Simulation summary

C1 Ca4 O1 Pb2 Tm2 (P4/mmm) by revTPSS → cell volume per atom 22.8 Å³ per atom
Heusler Co2MnGa by r2SCAN → cell volume per atom 11.4 Å³ per atom
Nb3VO6 (niobium vanadium oxide) (C222_1) by r²SCAN+U → cell volume per atom 11.5 Å³ per atom
Pb4Hf3TiO12 (lead hafnium titanium oxide) (Pm) by HSEsol → cell volume per atom 13.6 Å³ per atom
AgBS2 (I-42d) by r2SCAN → cell volume per atom 16.1 Å³ per atom
Ac1 H1 O1 (Pnma) by r2SCAN → cell volume per atom 16.6 Å³ per atom
intermetallic Nb3Tc4Ga2 (I4/mmm) by r2SCAN → cell volume per atom 15.4 Å³ per atom
F13 H1 Hf2 Mg2 O1 (P1) by r²SCAN+rVV10 → cell volume per atom 13.3 Å³ per atom